Simulation summary

Calculations on L12 CrPd3 (uniaxial strain ε = -1.5% along [001]) with r2SCAN+rVV10 yield a cell volume per atom of 14.5 Å^3/atom.